Calculated properties

r2SCAN+U run on chiolite-type Cr3Na5F14 (remark: the magnetic order is undecided) finished: net magnetic moment = 0.00 μB per atom [observed: Cr3Na5F14 (chiolite type): saturation moment per atom 0.135 μB]
r2SCAN+U run on U2NaO6 (R3) (remark: the magnetic order is undecided) finished: largest atomic moment = 0.91 μB, magnetisation = 0.08 T, lead of parallel spins over the best other order = 0.0 meV per magnetic atom
r2SCAN+rVV10 run on Tl3BrCl2 (P-3m1) finished: density = 7.42 g/cm³, energy above competing phases = 5 meV/atom, cohesive energy = 2.98 eV/atom
DFT-PBE run on antiperovskite Ni3MgC finished: density = 6.33 g/cm³, energy above competing phases = -3 meV/atom, cohesive energy = 4.86 eV/atom, states at Fermi level = 1.09 per eV per atom
DFT-r2SCAN run on CoNa4S4 (P-421c) finished: largest atomic moment = 2.73 μB, magnetisation = 0.00 T, lead of parallel spins over the best other order = -26 meV per magnetic atom
r2SCAN+D4 run on Hg3Se2F2 (I213) finished: density = 9.02 g/cm³, energy above competing phases = -43 meV/atom
r2SCAN+rVV10 run on Mn4Bi2Se7 (R3m) finished: formation energy = -0.71 eV per atom
r2SCAN+rVV10 run on Rh3BaO6 (Cmcm) finished: formation energy = -1.44 eV per atom